With r2SCAN+D3(BJ), we obtain for monoclinic C6H10O6 (space group C2) (at 2 GPa) (remark: doubtful) a hole mass (harmonic mean over directions) of 2.496 m_e.

Calculations on triclinic C20H17N3O3 (space group P1) (at 2 GPa) with rVV10 (remark: doubtful) yield a hole mass (harmonic mean over directions) of 5.983 m_e.

With DFT (PBEsol), we obtain for Ga4AlAs5 (space group I-4) (+1.5% biaxial strain in the (001) plane) a hole mass (harmonic mean over directions) of 0.080 m_e, an energy relative to the unstrained cell of 3.333 meV/atom and a mean in-plane stress, positive in tension of 1.573 GPa.

With DFT-LDA, we obtain for orthorhombic GeHfO4 (space group Amm2) (remark: doubtful) a hole mass (harmonic mean over directions) of 3.134 m_e.

With DFT (PBEsol), we obtain for orthorhombic ZnLi2GeS4 (space group Ama2) a hole mass (harmonic mean over directions) of 0.759 m_e and an energy relative to the I-4 order of 14.96 meV/atom.

With rVV10, we obtain for C10H22 (space group P-1) (remark: doubtful) a hole mass (harmonic mean over directions) of 2.500 m_e.

Calculations on trigonal ordered HfS0.2Se1.8 (space group P3m1) with r2SCAN+D3(BJ) yield a hole mass (harmonic mean over directions) of 0.292 m_e, a shear modulus (Hill average) of 24.77 GPa, a Young's modulus (Hill average) of 60.08 GPa, an elastic constant C11 of 128.6 GPa and an elastic constant C12 of 24.85 GPa.

With rMGGAC, we obtain for CsSbTe2 (space group R3m) (remark: doubtful) a hole mass (harmonic mean over directions) of 1.253 m_e.

With r2SCAN meta-GGA, we obtain for Pb6SSe4Te (space group P3m1) (remark: doubtful) a hole mass (harmonic mean over directions) of 0.148 m_e.

With HISS, we obtain for C10H14O4Pt (space group P-1) (at 4 GPa) (remark: doubtful) a hole mass (harmonic mean over directions) of 1.226 m_e.

With rev-vdW-DF2, we obtain for Ga3Se2S (space group P3m1) (+1.5% biaxial strain in the (0001) plane) a hole mass (harmonic mean over directions) of 0.174 m_e, an energy relative to the unstrained cell of 3.375 meV/atom and a mean in-plane stress, positive in tension of 1.595 GPa.

Calculations on monoclinic GeH3BCl5NSi (space group P21/m) with DFT-LDA yield a hole mass (harmonic mean over directions) of 2.052 m_e.

With r2SCAN meta-GGA, we obtain for monoclinic GdRbSeS (space group P2/m) a hole mass (harmonic mean over directions) of 0.491 m_e, a shear modulus (Hill average) of 25.52 GPa, a Young's modulus (Hill average) of 63.38 GPa, a largest spin moment on one atom of 7.010 μB, a Poisson's ratio (Hill average) of 0.242 and a longitudinal speed of sound in a polycrystal of 3.898 km/s.

With DFT-LDA, we obtain for triclinic C22H18O2 (space group P-1) (at 2 GPa) (remark: doubtful) a hole mass (harmonic mean over directions) of 3.440 m_e.

With EV93, we obtain for tetragonal CdRbCl2Br (space group P4/mmm) (+1% uniaxial strain along [001]) (remark: doubtful) a hole mass (harmonic mean over directions) of 0.645 m_e.

Calculations on monoclinic NbLaBa2O6 (space group C2/m) with MGGAC (remark: doubtful) yield a hole mass (harmonic mean over directions) of 3.113 m_e.

Calculations on Si2H8NO2P (space group P21/c) with HISS (remark: doubtful) yield a hole mass (harmonic mean over directions) of 6.137 m_e.

Calculations on monoclinic SnPb7S6Se2 (space group C2/m) with r2SCAN meta-GGA (remark: doubtful) yield a hole mass (harmonic mean over directions) of 0.134 m_e.

With GLLB-SC, we obtain for trigonal ordered Si0.5Sn0.5 (space group P3m1) (-2.25% biaxial strain in the (0001) plane) a hole mass (harmonic mean over directions) of 0.153 m_e.

With r2SCAN meta-GGA, we obtain for monoclinic ordered Tl2Cd0.5Hg0.5Te2 (space group P2/m) (remark: doubtful: it relaxed to a cell whose proportions differ from the given one's by over 8%) a hole mass (harmonic mean over directions) of 0.443 m_e and a median energy of the optical transitions of 3.235 eV.

With DFT (PBEsol), we obtain for hexagonal Sc2TlRbTe4 (space group P-6m2) a hole mass (harmonic mean over directions) of 0.338 m_e, a shear modulus (Hill average) of 20.40 GPa, a Young's modulus (Hill average) of 51.37 GPa, an elastic constant C11 of 58.02 GPa and an elastic constant C12 of 21.97 GPa.

Calculations on rhombohedral SnPb4Se3Te2 (space group R-3m) with HSE06 hybrid DFT (remark: doubtful) yield a hole mass (harmonic mean over directions) of 0.111 m_e.

With HSE06 hybrid DFT, we obtain for hexagonal tungstia (space group P6/mmm) (+1.12% shear strain between [1-100] and [0001]) (remark: doubtful) a hole mass (harmonic mean over directions) of 1.740 m_e.

Calculations on tetragonal zirconium orthogermanate (ZrGeO4) (space group I41/a) (-1.5% biaxial strain in the (001) plane) with GLLB-SC (remark: doubtful) yield a hole mass (harmonic mean over directions) of 1.767 m_e.

Calculations on Na2SrBe2F8 (space group R-3m) (+3.6% shear strain between [11-20] and [1-100]) with r2SCAN meta-GGA (remark: doubtful) yield a hole mass (harmonic mean over directions) of 4.946 m_e.

With r2SCAN meta-GGA, we obtain for orthorhombic AlGa6P3As4 (space group Imm2) a hole mass (harmonic mean over directions) of 0.190 m_e.

With optB88-vdW, we obtain for monoclinic C6H9N3S2 (space group P21) (remark: doubtful) a hole mass (harmonic mean over directions) of 3.316 m_e.

With DFT-LDA, we obtain for SnPtS4 (space group P3m1) (-1% biaxial strain in the (0001) plane) a hole mass (harmonic mean over directions) of 1.135 m_e.

With rev-vdW-DF2, we obtain for PdO2F2 (space group P-1) (remark: doubtful) a hole mass (harmonic mean over directions) of 3.556 m_e.

With r2SCAN+rVV10, we obtain for trigonal Nb2SrBa3O9 (space group P-3m1) (+2.4% uniaxial strain along [11-20]) a hole mass (harmonic mean over directions) of 1.797 m_e, an energy relative to the unstrained cell of 3.932 meV/atom and a uniaxial stress, positive in tension of 3.477 GPa.

With SG4, we obtain for tetragonal silver gallium disulfide (+1.6% biaxial strain in the (100) plane) a hole mass (harmonic mean over directions) of 0.407 m_e.

With r2SCAN meta-GGA, we obtain for hexagonal TaKSe2 (space group P63/mmc) a hole mass (harmonic mean over directions) of 0.539 m_e, a shear modulus (Hill average) of 43.63 GPa, a Young's modulus (Hill average) of 107.5 GPa, an elastic constant C11 of 127.1 GPa and an elastic constant C12 of 41.65 GPa.